Simulation summary

With BEEF-vdW, we obtain for Ag substituting for W (15-fold site) in W5Si3 (C2/c) (1 in 20) a N(E) within ~0.4 eV of E_F of 0.557 states/eV per atom.